{"compound": "MgZnSi2As4", "space_group": "I-4", "method": "r2SCANh", "calculated E_gap [eV]": 1.93}
{"compound": "Er2Sn2O7 pyrochlore", "method": "hybrid DFT (HSE06)", "remark": "4f levels left out", "calculated E_gap [eV]": 4.57}
{"compound": "Ta3C2", "space_group": "R-3m", "method": "DFT (r2SCAN)", "calculated E_gap [eV]": 0.00}
{"compound": "Rb2TiO(P2O7)", "space_group": "Pnma", "method": "hybrid DFT (HSE06)", "calculated E_gap [eV]": 5.77}
{"compound": "LiHf3S6", "space_group": "P-31m", "method": "rev-vdW-DF2", "calculated E_gap [eV]": 0.00}
{"compound": "SrIn2O4", "space_group": "P6322", "method": "hybrid DFT (HSE06)", "calculated E_gap [eV]": 2.40, "measured": "SrIn2O4 (tunnel structure, Pnma): band gap = 3.6 eV"}
{"compound": "LuIn3Al8Sb12", "space_group": "P1", "method": "HSEsol", "calculated E_gap [eV]": 1.67}
{"compound": "Ta4Ge4P", "space_group": "P1", "system": "no spin", "method": "DFT (r2SCAN)", "calculated E_gap [eV]": 0.00}
{"compound": "Ca8BiIn15O32", "space_group": "R-3m", "method": "r2SCANh", "calculated E_gap [eV]": 2.49}
{"compound": "HoMoO4Br", "space_group": "C2/m", "method": "hybrid DFT (HSE06)", "remark": "4f levels left out", "calculated E_gap [eV]": 2.53}
{"compound": "AgZn2BO4", "space_group": "I-42m", "method": "hybrid DFT (HSE06)", "calculated E_gap [eV]": 2.13}
{"compound": "NaHf3N4", "space_group": "P63/mmc", "method": "DFT (r2SCAN)", "calculated E_gap [eV]": 0.00}
{"compound": "MgNiIn", "space_group": "Fddd", "method": "DFT (r2SCAN)", "calculated E_gap [eV]": 0.00}
{"compound": "SrNd2Se4", "space_group": "I-42d", "method": "GW (G0W0@r2SCAN)", "remark": "4f levels left out", "calculated E_gap [eV]": 3.06}
{"compound": "La5In2Bi2", "space_group": "Cmce", "method": "DFT (r2SCAN)", "calculated E_gap [eV]": 0.00}
{"compound": "Hf2Ni3Al5", "space_group": "Fm-3m", "method": "DFT (r2SCAN)", "calculated E_gap [eV]": 0.00}